Formula & Space group & System & Functional & Remark & Surface energy σ [J m⁻²] \\
\hline
Zr5In3 & Fmmm & (110) slab, 5.1 Å film & HSE12 & doubtful: it includes the strain energy of another functional's geometry & 1.46 \\
Sr3Cu4Al2 & C2/m & (110) slab, 12.0 Å film & HSE06 & doubtful: it includes the strain energy of another functional's geometry & 0.92 \\
Sr3Al2Si2 & Immm & (010) slab, 7.1 Å film & PET-OMat-S (machine-learned potential) & - & 0.69 \\
Nb4GeC2Sb & P-6m2 & (11-20) slab, 8.2 Å film & BEEF-vdW & doubtful: it includes the strain energy of another functional's geometry & 2.10 \\
In2SnS & I-42d & (110) slab, 6.6 Å film & PET-OMat-S (machine-learned potential) & - & 0.30 \\
stannite Cu2HgGeTe4 & I-42m & (100) slab, 6.1 Å film & r2SCAN & - & 0.47 \\
Y2Zr2O7 & C2/m & (010) surface, 4.7 Å film & PET-OMAD-S+D3(BJ) (machine-learned potential) & - & 1.52 \\
Ir4Co5 & I4/mmm & (110) surface, 11.0 Å film & PBEsol & - & 3.18 \\
Ba2MgAs2 & Cmc21 & (100) slab, 9.1 Å film & SCAN+rVV10 & doubtful: it includes the strain energy of another functional's geometry & 0.89 \\
BaIn4Bi2 & P42/mnm & (001) slab, 8.0 Å film & PET-MAD-S 1.6 (machine-learned potential) & - & 0.25 \\
GaAl3PSb3 & R3m & (11-20) slab, 8.5 Å film & LDA & doubtful: it includes the strain energy of another functional's geometry & 0.65 \\
ZnIn2GeN4 & I-42m & (100) surface, 11.9 Å film & LDA & doubtful: it includes the strain energy of another functional's geometry & 2.60 \\
Sr2TiO3F2 & P4/nmm & (100) slab, 9.4 Å film & PBEsol & - & 0.71 \\
WMo & Amm2 & (010) surface, 6.7 Å film & PBEsol & - & 3.45 \\
Ta5Nb2Co6 & R-3m & (10-11) slab, 4.2 Å film & MACE-MPA-0 (machine-learned potential) & - & 2.81 \\
Nb2BAs & P63/mmc & (11-20) slab, 5.0 Å film & PBEsol & - & 2.85 \\
Ti3Mo5 & C2/m & (010) slab, 6.7 Å film & r2SCAN & - & 2.60 \\
Ti2Pt2Pd & P4/mbm & (100) slab, 3.6 Å film & HISS+SOC & doubtful: it includes the strain energy of another functional's geometry & 2.07 \\
YScAgZn & F-43m & (110) slab, 4.9 Å film & PET-OMAD-S (machine-learned potential) & - & 1.03 \\
Rb3BAs2 & C2/c & (110) slab, 19.5 Å film & HSE06 & - & 0.20 \\
Cr3Mn4 & I4/mmm & (001) slab, 9.7 Å film & MEAM (force field) & - & 2.14 \\
GaAl2As3 & P63mc & (10-10) surface, 10.4 Å film & LDA & doubtful: it includes the strain energy of another functional's geometry & 0.76 \\
YAl & Pm-3m & (110) slab, 12.6 Å film & LDA & doubtful: it includes the strain energy of another functional's geometry & 1.32 \\
W3MoCr2 & P4/mmm & (101) slab, 11.6 Å film & r2SCAN & - & 3.74 \\